Crystal; Theory; Remark; Result
gas-phase reaction W2O2Cl8 → 2 WOCl4; r2SCAN+rVV10//PBE0-D3(BJ); not checked against measurements; enthalpy change of dissociation at 298 K 38.5 kJ mol⁻¹
gas-phase reaction [SbBr3]2 → 2 SbBr3; CCSD(T)//PBE0-D3(BJ); "not checked against measurements; the dimer is a loose pair"; Δ_dissH(298 K) 29.2 kJ mol⁻¹
gas-phase reaction [V(CF3)4]2 → 2 V(CF3)4; r2SCAN-D4//PBE0-D3(BJ); "not checked against measurements; a ground state's spin is unsure"; Δ_dissH(298 K) 12.5 kJ mol⁻¹
the gas-phase reaction [BiI3]2 → 2 BiI3; PBE0-D3(BJ); not checked against measurements; "Δ_dissH(298 K) 54.2 kJ mol⁻¹; entropy change of the reaction at 298 K and 1 bar 178 J/(mol K)"
gas-phase reaction [Sn(NMe2)2]2 → 2 Sn(NMe2)2; ωB97M-V//PBE0-D3(BJ); not checked against measurements; "Δ_dissH(298 K) 136.8 kJ mol⁻¹; free energy change ΔG for the reaction at 298 K, 1 bar 75 kJ mol⁻¹; free energy change ΔG for the reaction at 500 K, 1 bar 33 kJ mol⁻¹; free energy change ΔG for the reaction at 700 K, 1 bar -9 kJ mol⁻¹"
gas-phase reaction [Al(NEtMe)3]2 → 2 Al(NEtMe)3; r2SCAN-D4//PBE0-D3(BJ); not checked against measurements; Δ_dissH(298 K) 202.7 kJ mol⁻¹
the gas-phase reaction Ru2Cl8 → 2 RuCl4; PBE0-D3(BJ); "not checked against measurements; a ground state's spin is unsure"; "enthalpy change of dissociation at 298 K 99.6 kJ mol⁻¹; ΔrS(298 K, 1 bar) 173 J/(mol K)"
gas-phase reaction [BMe3]2 → 2 BMe3; r2SCAN-D4//PBE0-D3(BJ); "not checked against measurements; the dimer is a loose pair"; Δ_dissH(298 K) 6.7 kJ mol⁻¹
gas-phase reaction [B(OEt)3]2 → 2 B(OEt)3; r2SCAN-D4//PBE0-D3(BJ); "not checked against measurements; the dimer is a loose pair"; Δ_dissH(298 K) 29.0 kJ mol⁻¹
gas-phase reaction [In(OEt)]2 → 2 In(OEt); CCSD(T)//PBE0-D3(BJ); not checked against measurements; Δ_dissH(298 K) 160.4 kJ mol⁻¹
gas-phase reaction Zr2F8 → 2 ZrF4; optB88-vdW//PBE0-D3(BJ); not checked against measurements; enthalpy change of dissociation at 298 K 80.6 kJ mol⁻¹
gas-phase reaction [Sc(OSiMe3)3]2 → 2 Sc(OSiMe3)3; ωB97M(2)//PBE0-D3(BJ); not checked against measurements; Δ_dissH(298 K) 312.7 kJ mol⁻¹